{"formula": "orthorhombic Zn(AsF₆)F", "sg": "No. 74", "xc": "DFT-r2SCAN", "√⟨u²⟩ per Cartesian component for Zn at 0 K [Å]": 0.048, "√⟨u²⟩ per Cartesian component for As at 0 K [Å]": 0.044, "√⟨u²⟩ per Cartesian component for F at 0 K [Å]": 0.071}
{"formula": "monoclinic Ba₅TeS₄", "sg": "No. 12", "xc": "r2SCAN+rVV10", "average second-order on-site IFC of Ba atoms [N/m]": 70, "average second-order on-site IFC of Te atoms [N/m]": 74, "average second-order on-site IFC of S atoms [N/m]": 56}